| formula | space group | system | method | remark | result |
|---|---|---|---|---|---|
| NaCrSe<sub>2</sub> (11-20) surface | R-3m, rhombohedral | thickness t = 5.7 Å | DFT (PBE) | - | surface energy σ 0.65 J m⁻² |
| Sn<sub>2</sub>ZnO<sub>3</sub> | - | neutral Sn-on-Zn antisite in a sheet, pure-element reservoirs, 36-atom supercell | DFT (PBE) | - | E<sub>f</sub> -0.10 eV |
| 3R-MoSSe | R3m, rhombohedral | 2D form, layer count 1 | rev-vdW-DF2 | doubtful | conduction band minimum below the vacuum level 3.70 eV |
| ScBN2 | C2/m | (001) surface, 14.6 Å film | DFT (PBE) | - | surface energy σ 0.47 J m⁻² |
| Ti<sub>5</sub>Te<sub>4</sub> (001) surface | I4/m, tetragonal | thickness t = 7.4 Å | PET-OMat-S (machine-learned potential) | - | surface energy σ 0.98 J m⁻² |
| GeSb<sub>2</sub>S<sub>4</sub> | R3m, rhombohedral | Sn atom occupying a Sb lattice site (site 1 of 2), sublattice concentration 1/8 | r2SCAN+rVV10 | - | theoretical widest band gap in the vicinity of the Fermi level 0.222 eV; theoretical E<sub>LUMO</sub> − E<sub>HOMO</sub> 0.000 eV |
| HfTaS2Te2 | P2/m | - | DFT (PBE) | - | density of states within about 0.2 eV of the Fermi energy 0.468 states/eV per atom |
| Ga<sub>2</sub>AlP<sub>2</sub>Sb | P3m1, trigonal | - | DFT (PBE) | doubtful: it includes the strain energy of another functional's geometry | ΔE<sub>f</sub> -0.32 eV/atom |